Relaxed structures from a DFT study of interstitial O near the interface of amorphous HfO2 on amorphous In3GaZn2O8

They can include metastable forms and reference structures, such as a clean host or a free molecule. Learned potentials proposed many of the starting structures, and made any amorphous part.

A periodic cell (Ga20Hf80In60O321Zn40), relaxed in HSE06:
521
Lattice="11 11 0 -11 11 0 0 0 26.6804" pbc="T T T"
O 4.316 5.761 0.322
In 1.731 9.224 0.271
In -9.268 9.268 0.273
O 4.35 16.789 0.33
O -5.954 11.032 0.538
O 5.017 11.028 0.534
O -7.517 8.292 0.725
O 3.498 8.272 0.716
Ga 0.835 4.08 0.755
Ga 0.878 15.06 0.78
O -0.49 5.392 0.925
In -1.376 12.834 0.929
In -1.352 1.83 0.956
O -0.379 16.424 1.006
O 0.434 7.765 1.107
Zn -5.938 12.891 1.121
Zn 5.068 12.885 1.102
O 0.433 18.814 1.134
O -3.964 5.323 1.439
Zn -4.088 7.414 1.441
Zn 6.909 7.386 1.412
O -3.572 9.64 1.482
O 7.406 9.684 1.464
O -3.989 16.299 1.461
O -2.126 7.357 1.569
O -2.134 18.365 1.551
In -1.386 9.406 1.793
In -1.399 20.423 1.792
O 0.602 2.597 1.914
O 0.7 10.203 1.891
In 1.913 11.93 1.919
In -9.097 11.953 1.946
O 0.615 13.573 1.921
O 0.697 21.236 1.906
O 1.945 5.061 1.976
In -6.155 9.523 1.967
In 4.877 9.521 1.963
O 1.996 16.045 2
In 3.667 6.516 2.117
In 3.67 17.523 2.117
Zn -3.785 11.408 2.272
Zn 7.213 11.426 2.297
In -2.095 16.285 2.343
In -2.099 5.278 2.36
Ga 0.74 6.457 2.408
O 3.567 13.143 2.438
O -7.437 13.158 2.448
Zn 5.945 15.135 2.442
Ga 0.745 17.437 2.408
O -1.766 11.421 2.474
O 9.228 11.427 2.488
O -4.544 13.286 2.508
O 6.449 13.29 2.513
Zn -5.046 15.132 2.515
O -1.825 3.218 2.781
O -5.622 7.633 2.768
O 5.385 7.622 2.754
O -1.818 14.221 2.755
O -7.892 10.411 2.931
O 3.114 10.398 2.917
Zn 3.019 3.819 3.286
O 2.124 7.362 3.268
Zn 3.045 14.807 3.295
O 2.119 18.358 3.268
O 4.596 5.042 3.472
O -5.231 10.714 3.546
O 4.624 16.037 3.46
O 5.769 10.711 3.558
O -0.501 5.979 3.663
In 1.528 9.253 3.697
O -0.51 16.994 3.674
In 1.515 20.248 3.687
Zn 4.202 11.837 3.85
O -0.748 9.102 3.884
Zn -6.794 11.841 3.857
O -0.76 20.113 3.881
In -0.001 3.363 4.01
Zn -3.212 13.432 3.962
Zn 7.766 13.445 3.977
In 0.009 14.34 3.997
O -3.109 16.634 4.237
O 0.65 1.296 4.316
O -3.098 5.638 4.251
O 0.653 12.273 4.316
In -1.068 11.118 4.523
In 9.932 11.129 4.528
In -5.24 6.585 4.669
In 5.762 6.592 4.67
In -1.775 7.395 4.674
In -1.774 18.399 4.673
O 1.844 3.996 4.77
O 1.851 14.974 4.773
O -3.732 8.106 4.872
O 7.268 8.107 4.875
O -2.997 11.68 4.944
O 8 11.687 4.954
In -4.384 9.944 5.321
In 6.621 9.947 5.331
O -7.543 12.319 5.512
O 3.455 12.31 5.509
O -1.2 3.684 5.65
O -1.202 14.665 5.631
O 3.822 6.913 5.681
O -9.176 9.294 5.737
O 1.829 9.293 5.746
O -3.938 14.098 5.67
O 7.063 14.104 5.689
O 3.817 17.907 5.677
Ga -2.909 15.655 5.843
Ga -2.91 4.661 5.862
In 2.597 5.266 6.224
In 2.592 16.26 6.222
O -6.28 9.71 6.318
O 4.726 9.71 6.328
In -9.485 12.118 6.258
In 1.513 12.111 6.258
O -4.684 5.522 6.358
O -4.685 16.515 6.352
Ga -7.67 8.47 6.51
Ga 3.336 8.472 6.521
O -0.368 11.015 6.534
O 10.638 11.022 6.534
O -1.112 7.911 6.556
O -1.114 18.92 6.556
Ga -6.756 11.405 6.919
Ga 4.243 11.405 6.919
In -3.388 12.43 6.947
Zn -5.495 14.599 6.871
Zn 5.503 14.602 6.879
Zn 0.301 9.159 6.982
In 7.612 12.431 6.961
Zn 0.304 20.162 6.98
O -3.582 10.367 7.204
O 7.423 10.367 7.212
O -5.445 12.576 7.398
O 5.552 12.576 7.402
O -2.185 16.3 7.442
O 3.832 4.262 7.494
O -2.192 5.299 7.466
O 1.016 5.504 7.488
O 3.829 15.265 7.497
O 1.01 16.499 7.484
In -0.429 3.964 7.67
In -0.434 14.958 7.659
O 0.841 2.241 7.924
Ga -1.859 7.033 7.946
O -8.279 11.277 7.914
O 2.72 11.277 7.915
O 0.837 13.236 7.922
Ga -1.855 18.03 7.941
O -1.928 2.305 8.074
O -1.933 13.303 8.068
Zn -4.644 6.054 8.177
Zn -4.639 17.049 8.17
O 2.8 19.105 8.243
O 2.809 8.104 8.252
In -0.71 11.567 8.569
In 10.293 11.569 8.57
O 7.533 7.544 8.739
O -3.469 7.551 8.742
O -4.67 15.08 8.809
O 6.327 15.082 8.814
O 0.468 9.753 8.869
O 0.466 20.755 8.869
Zn 1.467 6.713 8.982
Zn 1.465 17.71 8.976
In -3.976 9.657 9.087
In 7.024 9.651 9.09
O -0.597 7.011 9.292
O -0.597 18.008 9.29
Zn -5.582 12.322 9.414
Zn 5.417 12.322 9.418
Zn -8.876 12.922 9.362
Zn 2.122 12.922 9.36
In 4.3 4.461 9.54
In -8.395 9.777 9.527
In 2.605 9.779 9.529
In 4.297 15.462 9.545
O -5.99 10.389 9.571
O 5.011 10.389 9.574
In -2.984 3.357 9.748
O -1.972 10.034 9.735
O 9.027 10.034 9.738
O -3.716 12.25 9.727
O 7.284 12.255 9.725
In -2.986 14.351 9.747
O -0.969 4.228 9.794
O -5.741 6.417 9.831
O 5.261 6.413 9.826
O -0.975 15.226 9.787
O -7.021 13.452 9.89
O 3.976 13.452 9.888
O 2.65 16.647 10.249
O 2.654 5.644 10.251
Ga -0.506 8.791 10.262
Ga -0.507 19.79 10.261
O -0.583 1.188 10.521
O -0.584 12.188 10.52
O 1.317 8.021 10.715
O -8.691 11.438 10.743
O 2.307 11.439 10.743
O 1.315 19.023 10.716
Ga -1.207 5.896 10.78
Ga -1.208 16.893 10.778
In -4.005 7.047 10.987
In 6.996 7.042 10.983
In 3.768 7.174 11.127
In 3.763 18.173 11.133
O 1.642 2.954 11.189
O -2.998 5.263 11.164
O -4.364 9.065 11.157
O 6.631 9.057 11.157
In 8.513 11.578 11.248
O 1.64 13.956 11.185
O -2.999 16.258 11.165
O -1.845 7.655 11.326
In -2.486 11.575 11.25
O -1.845 18.652 11.324
O -7.435 9.139 11.533
O 3.563 9.138 11.537
Ga -5.846 10.123 11.533
Ga 5.154 10.123 11.535
In -0.396 3.019 11.58
In -0.399 14.02 11.576
O -2.491 2.7 11.767
Zn -10.25 11.373 11.848
O -2.493 13.698 11.767
Zn 0.749 11.377 11.85
In -7.445 12.911 11.924
In 3.552 12.914 11.922
O 4.034 4.056 12.117
In 2.026 4.774 12.109
O -0.206 9.679 12.086
O 4.032 15.06 12.11
In 2.021 15.775 12.107
O -0.208 20.677 12.089
O -0.131 5.226 12.169
O -5.584 11.874 12.221
O 5.414 11.878 12.218
O -0.137 16.221 12.169
O -5.605 6.743 12.544
O 5.397 6.739 12.541
In 1.312 8.312 12.786
In 1.306 19.307 12.789
Zn -2.962 4.205 12.902
Zn -2.957 15.203 12.906
O -2.945 10.695 13.026
O 8.05 10.693 13.02
In -1.888 8.792 13.082
In -1.891 19.79 13.079
O -0.176 1.51 13.157
O 2.592 6.588 13.174
O -0.18 12.516 13.157
O 2.589 17.587 13.17
Ga 4.968 5.089 13.272
Ga 4.964 16.091 13.271
O -8.386 12.004 13.566
O 2.61 12.007 13.563
O -5.803 9.852 13.674
O 5.197 9.855 13.667
O -4.615 15.086 13.797
O 6.384 15.092 13.796
O -0.311 7.486 13.86
O -0.316 18.478 13.864
O 1.228 3.932 13.957
Zn -5.138 8.044 13.978
Zn 5.865 8.048 13.969
O 1.228 14.932 13.954
O -3.278 7.74 14.097
O 7.723 7.743 14.1
Hf -4.644 11.409 14.21
Hf 6.356 11.415 14.206
Zn -7.633 10.363 14.332
Zn 3.369 10.369 14.327
O -1.811 4.596 14.413
Hf -0.035 5.577 14.37
O -1.819 15.601 14.425
Hf -0.039 16.569 14.379
Hf 1.188 2.029 14.685
O 2.226 8.768 14.654
Zn -1.221 11.748 14.696
Zn 9.787 11.732 14.698
Hf 1.186 13.033 14.687
O 2.226 19.763 14.652
O 4.32 5.301 15.01
O 4.312 16.3 15.007
O -5.791 12.92 15.094
O 5.205 12.926 15.092
Hf 3.134 6.996 15.34
Hf 3.125 17.994 15.347
O -10.509 10.953 15.394
O 0.485 10.965 15.393
O 8.073 11.448 15.384
O -2.929 11.452 15.391
Zn -2.718 6.719 15.57
Zn -2.711 17.716 15.566
O -0.562 2.441 15.66
O -6.116 7.975 15.673
O 4.891 7.978 15.664
O -0.563 13.458 15.663
O 1.479 5.927 15.819
Hf -5.176 14.889 15.769
Hf 5.818 14.897 15.769
O 1.475 16.912 15.826
O -5.137 10.766 16.189
O 5.861 10.77 16.179
O -8.544 13.377 16.235
O 2.457 13.383 16.234
O -1 5.951 16.252
O -7.882 10.716 16.29
O 3.114 10.726 16.281
O -1 16.947 16.267
Hf -1.75 3.865 16.431
O -4.052 5.45 16.382
O -3.52 13.802 16.395
O 7.481 13.806 16.379
O -4.032 16.435 16.384
Hf -1.755 14.87 16.455
Hf -9.631 9.739 16.678
Hf 1.366 9.747 16.666
Hf -6.658 12.209 16.848
Hf 4.341 12.215 16.845
O -3.363 7.94 17.062
O 7.636 7.931 17.065
Hf -5.195 8.932 17.2
Hf 5.811 8.938 17.193
O 2.5 7.84 17.274
Hf -3.216 11.916 17.32
Hf 7.783 11.918 17.31
O -6.334 14.379 17.334
O 4.665 14.392 17.34
O 2.479 18.829 17.267
O -0.206 8.297 17.37
O -0.207 19.292 17.385
O 0.13 4.113 17.596
Hf 0.633 6.42 17.638
O 0.131 15.118 17.613
O -1.531 10.689 17.67
O 9.469 10.688 17.669
Hf 0.642 17.418 17.652
Hf 2.008 3.315 17.914
Hf 2.013 14.32 17.915
O -1.759 2.081 18.243
O -2.376 4.655 18.213
O -1.753 13.082 18.249
O -2.379 15.648 18.25
Hf -3.925 6.026 18.347
Hf -1.961 8.814 18.341
O -5.053 12.267 18.334
O 5.946 12.276 18.322
Hf -3.927 17.027 18.342
Hf -1.961 19.812 18.341
O -5.695 7.394 18.432
O 5.301 7.402 18.424
O -6.508 9.894 18.53
O 4.489 9.907 18.515
O -3.781 10.021 18.526
O 7.217 10.024 18.506
O -9.717 10.676 18.476
O 1.293 10.674 18.469
O 2.167 5.192 18.698
O -7.639 12.887 18.678
O 3.364 12.895 18.679
O 2.179 16.19 18.713
O 0.893 2.135 19.126
O 0.901 13.133 19.123
Hf -0.521 0.571 19.231
Hf -0.509 11.569 19.228
Hf 3.589 8.162 19.346
O -5.053 15.823 19.302
O 5.966 15.821 19.326
Hf -0.962 3.682 19.43
Hf -7.383 8.148 19.4
Hf -5.754 13.995 19.435
Hf 5.239 14.004 19.447
Hf -0.947 14.678 19.449
O -0.329 5.887 19.494
O -2.658 7.197 19.494
O -0.315 16.885 19.521
O -2.643 18.18 19.488
O 1.479 7.739 19.727
O 1.505 18.729 19.763
O -0.984 9.496 20
Hf -5.11 10.684 20.035
Hf 5.901 10.708 20.019
O -0.991 20.492 20.003
Hf -8.507 11.681 20.088
Hf 2.508 11.677 20.085
O -4.174 13.494 20.525
O 6.826 13.466 20.508
Hf 1.502 5.797 20.616
O 3.588 6.588 20.63
Hf 1.531 16.787 20.643
O -1.173 1.951 20.704
O -2.289 4.513 20.729
O -8.287 9.724 20.747
O 2.734 9.71 20.728
O -6.482 12.032 20.728
O 4.523 12.042 20.723
O -1.153 12.938 20.707
O 3.627 17.561 20.661
O -2.239 15.505 20.795
O -5.939 9.024 20.913
O 5.103 9.047 20.904
O 0.478 4.002 21.02
O -10.369 11.194 21.001
O 0.653 11.186 20.997
O 0.511 14.988 21.03
Hf -1.703 6.353 21.134
O -6.753 14.673 21.112
Hf -1.702 17.364 21.142
Hf 0.717 9.081 21.187
O 4.301 14.693 21.157
Hf 0.703 20.088 21.201
O 7.365 10.704 21.331
O -3.688 10.638 21.395
O -8.705 12.923 21.72
O 2.314 12.921 21.715
O 0.105 6.995 21.872
O 0.096 17.979 21.894
Hf -3.53 14.527 22.028
Hf 7.486 14.5 22
O -2.955 18.679 22.035
Hf 0.314 2.159 22.079
O -2.963 7.611 22.091
Hf 0.337 13.148 22.076
Hf 4.332 5.453 22.151
Hf 4.39 16.493 22.238
O -4.658 16.243 22.261
O -4.59 5.219 22.393
O 2.232 5.625 22.513
O 2.258 16.642 22.542
Hf -7.105 9.144 22.606
Hf 3.943 9.132 22.584
Hf 8.223 9.594 22.631
Hf -6.851 13.137 22.649
Hf -2.77 9.519 22.656
Hf 4.163 13.147 22.656
O 2 8.548 22.802
O -0.753 9.399 22.796
O 1.96 19.565 22.822
O -0.76 20.421 22.809
O -2.135 5.375 23.075
O -6.801 11.042 23.127
O 4.218 11.024 23.111
O 4.891 7.333 23.218
O -2.318 16.371 23.177
O -2.101 2.636 23.28
O -6.214 7.382 23.281
O -4.814 13.367 23.266
O 6.2 13.368 23.256
O -2.119 13.624 23.278
O 4.045 4.051 23.613
O 4.039 15.047 23.644
Hf -3.963 17.72 23.605
O 0.6 0.698 23.721
O 0.62 11.676 23.715
O 0.428 3.268 23.811
Hf -3.725 6.588 23.805
Hf 1.36 6.872 23.813
O 0.422 14.244 23.818
Hf 1.346 17.869 23.831
O 7.131 8.793 24.138
O -2.359 10.9 24.234
O 8.626 10.94 24.25
O -3.685 8.638 24.263
Hf -1.278 4.231 24.552
O -7.78 12.841 24.564
O 3.217 12.81 24.556
Hf -1.323 15.185 24.562
Hf -0.462 10.254 24.685
Hf -3.463 12.651 24.654
Hf 7.541 12.727 24.684
Hf -0.478 21.262 24.702
O 3.798 9.172 24.825
O -0.046 5.921 24.913
O -7.258 9.215 24.857
O -4.859 11.151 24.932
O -0.092 16.932 24.876
O -5.238 5.812 25.001
O 2.854 6.312 24.99
O 6.133 11.249 24.973
O -5.173 16.808 25.035
O 2.808 17.308 25.057
O 0.617 8.515 25.232
Hf 1.173 1.922 25.253
Hf -6.865 11.127 25.276
Hf 4.13 11.102 25.261
Hf 1.176 12.921 25.251
O -2.662 17.967 25.273
O 0.612 19.523 25.252
O -2.959 3.529 25.486
O -2.566 6.242 25.483
Hf 3.85 4.331 25.58
Hf -6.51 7.403 25.596
Hf 4.515 7.38 25.633
O -2.944 14.358 25.559
Hf 3.868 15.35 25.612
O -2.394 16.7 25.888
Hf -3.684 9.873 26.08
Hf 7.314 9.916 26.057
O -0.129 0.603 26.193
O -0.403 3.14 26.205
O -1.675 9.149 26.22
O -0.159 11.605 26.175
O -0.383 14.165 26.23
O 2.161 3.536 26.269
Zn -4.227 4.713 26.316
O 2.194 14.499 26.29
Zn -4.25 15.592 26.336
O -1.659 20.246 26.254
Hf -0.959 7.112 26.368
O -5.751 14.17 26.389
O 5.284 14.208 26.418
Hf -0.899 18.13 26.402
O 6.07 8.318 26.544
O -8.608 11.313 26.516
O 2.373 11.267 26.49
O -4.945 8.295 26.551
O -3.046 11.892 26.634
O 7.964 11.98 26.633
